Mg2HfZrO6 (P4/mmm) / revTPSS / electron effective mass 0.24 electron masses
MnZrO3 (R3c) / PBEsol (remark: not the ground state) / electron effective mass 2.16 electron masses
FeSi-type ruthenium monosilicide (P2₁3) / PET-MAD-S 1.6 (machine-learned potential) / shear modulus (Hill average) 70.00 GPa / Young's modulus (Hill average) 183.8 GPa / elastic constant C11 221.8 GPa / elastic constant C12 134.4 GPa / elastic constant C44 95.95 GPa / Poisson's ratio (Hill average) 0.313
GST124 (GeSb₂Te₄) (R3̄m), (0001)-plane biaxial strain: +1.2% / PBEsol / calculated band gap 0.00 eV